We ran r2SCAN+rVV10 on Bi_3/(2×1)-O/W(110) (θ_O = 0.5 ML, O at 3-fold hollow sites) (lowest flat-lying form) and found that its closest Bi···Bi contact within the cluster is 3.02 angstrom, its closest contact with a surface W atom is 2.80 angstrom, its sum of the Bader charges of the cluster atoms is 0.15 e, its net Hirshfeld spin moment of the cluster is 0.0 μB and its binding energy of the cluster to the surface, relative to the free cluster in the same frozen geometry (positive if bound) is 6.51 eV.